Simulation summary

r²SCAN+rVV10 gives the NbSe₂–monolayer ZrS₃ interface a Wad (unrelaxed) of 0.282 J/m^2, an interlayer spacing at the contact of 3.353 angstrom, a contact work function of 5.779 eV and a vacuum-level shift ΔE_vac upon sheet adsorption of -0.118 eV.
r²SCAN+rVV10 gives the 1T-TaSe₂–monolayer GaTe interface a Wad (unrelaxed) of 0.248 J/m^2, an interlayer spacing at the contact of 3.581 angstrom, a contact work function of 4.834 eV and a vacuum-level shift ΔE_vac upon sheet adsorption of -0.138 eV.
r²SCAN+rVV10 predicts that the W(111)–monolayer WSi₂N₄ interface has a Wad (unrelaxed) of 0.483 J/m^2, an interlayer spacing at the contact of 2.894 angstrom, a contact work function of 4.335 eV and a vacuum-level shift ΔE_vac upon sheet adsorption of -1.030 eV.
r²SCAN+rVV10 predicts that the Cu(111)–monolayer MoS₂ interface has a Wad (unrelaxed) of 1.027 J/m^2, an interlayer spacing at the contact of 2.309 angstrom, a contact work function of 4.919 eV and a vacuum-level shift ΔE_vac upon sheet adsorption of -0.204 eV.
r²SCAN+rVV10 gives the TaS₂–monolayer GeS interface a Wad (unrelaxed) of 0.376 J/m^2, an interlayer spacing at the contact of 2.966 angstrom, a contact work function of 6.103 eV and a vacuum-level shift ΔE_vac upon sheet adsorption of -0.725 eV.
r²SCAN+rVV10 predicts that monolayer WS2 on ZrSiTe has a Wad (unrelaxed) of 0.287 J/m^2, an interlayer spacing at the contact of 3.523 angstrom, a contact work function of 4.885 eV and a vacuum-level shift ΔE_vac upon sheet adsorption of 0.058 eV.
r²SCAN+rVV10 gives the Ta₂Se–monolayer InSe interface a Wad (unrelaxed) of 0.327 J/m^2, an interlayer spacing at the contact of 3.145 angstrom, a contact work function of 3.811 eV and a vacuum-level shift ΔE_vac upon sheet adsorption of 0.350 eV.
r²SCAN+rVV10 gives monolayer HfS2 on TaS2 a Wad (unrelaxed) of 0.254 J/m^2, an interlayer spacing at the contact of 3.296 angstrom, a contact work function of 6.135 eV and a vacuum-level shift ΔE_vac upon sheet adsorption of -0.069 eV.
r²SCAN+rVV10 gives the ZrSiS–monolayer antimonene interface a Wad (unrelaxed) of 0.301 J/m^2, an interlayer spacing at the contact of 3.108 angstrom, a contact work function of 4.811 eV and a vacuum-level shift ΔE_vac upon sheet adsorption of -0.119 eV.
r²SCAN+rVV10 gives the Y(0001)–monolayer BiOI interface (remark: the sheet didn't stay whole) a Wad (unrelaxed) of 1.341 J/m^2, an interlayer spacing at the contact of 2.631 angstrom, a contact work function of 3.421 eV and a vacuum-level shift ΔE_vac upon sheet adsorption of 0.702 eV.
r²SCAN+rVV10 gives the V(110)–monolayer MoS₂ interface (remark: the sheet didn't stay whole) a Wad (unrelaxed) of 2.445 J/m^2, an interlayer spacing at the contact of 2.013 angstrom, a contact work function of 4.937 eV and a vacuum-level shift ΔE_vac upon sheet adsorption of 0.051 eV.
r²SCAN+rVV10 predicts that the Ir(111)–monolayer antimonene interface has a Wad (unrelaxed) of 1.881 J/m^2, an interlayer spacing at the contact of 2.386 angstrom, a contact work function of 5.622 eV and a vacuum-level shift ΔE_vac upon sheet adsorption of -1.095 eV.
r²SCAN+rVV10 predicts that the Os(101̄0)–monolayer phosphorene interface (remark: the sheet didn't stay whole) has a Wad (unrelaxed) of 5.127 J/m^2, an interlayer spacing at the contact of 1.766 angstrom, a contact work function of 5.207 eV and a vacuum-level shift ΔE_vac upon sheet adsorption of -0.461 eV.
r²SCAN+rVV10 predicts that the TaS₂–monolayer PbI₂ interface has a Wad (unrelaxed) of 0.205 J/m^2, an interlayer spacing at the contact of 3.476 angstrom, a contact work function of 6.114 eV and a vacuum-level shift ΔE_vac upon sheet adsorption of -0.183 eV.
r²SCAN+rVV10 gives the Bi(0001)–monolayer ZrSe₂ interface a Wad (unrelaxed) of 0.329 J/m^2, an interlayer spacing at the contact of 3.116 angstrom, a contact work function of 4.221 eV and a vacuum-level shift ΔE_vac upon sheet adsorption of 0.876 eV.
r²SCAN+rVV10 predicts that the Rh(111)–monolayer α-In₂Se₃ (octahedral In down) interface has a Wad (unrelaxed) of 1.853 J/m^2, an interlayer spacing at the contact of 2.152 angstrom, a contact work function of 5.231 eV and a vacuum-level shift ΔE_vac upon sheet adsorption of -1.165 eV.